DFT results

| crystal | symmetry | theory | result |
|---|---|---|---|
| HfSe3 | Cmcm | r2SCAN+rVV10 | calculated monolayer energy gap 0.74 eV; calculated lowest single-layer direct bandgap 1.04 eV; calculated monolayer bandgap with SOC 0.61 eV |
| C10H10O5Pb | P-1 | HSE06 | calculated monolayer energy gap 5.04 eV |
| Sb4O5Cl2 | P21/c | r2SCAN+rVV10 | calculated monolayer energy gap 3.54 eV; calculated lowest single-layer direct bandgap 3.56 eV; calculated monolayer bandgap with SOC 3.52 eV |
| Tl2TeOF4 | Cmcm | HSE06 | calculated monolayer energy gap 5.27 eV |
| Sb3AsS6 | Cmc2_1 | HSE06 | calculated monolayer energy gap 2.56 eV |
| AsSeS | C2/m | HSE06 | calculated monolayer energy gap 1.69 eV |
| Mn2ZrF8·6H2O | C2/c | HSE06 | calculated monolayer energy gap 5.29 eV |
| Co3NiO8 | R-3m | r2SCAN+U+rVV10 | calculated monolayer energy gap 1.54 eV; calculated monolayer minimum same-spin direct bandgap 1.92 eV |